Simulation summary

Calculations on Ca2Cu3AlGa4 (space group P-4m2) with TM (remark: doubtful: it includes the strain energy of another functional's geometry) yield an enthalpy of formation of -0.32 eV atom⁻¹.
Calculations on Cr7Al (space group I4/mmm) with r²SCAN (remark: doubtful: the cells may be in different spin or electronic states, so their differences needn't come from the stated change) yield a volume of 11.6 Å3/atom.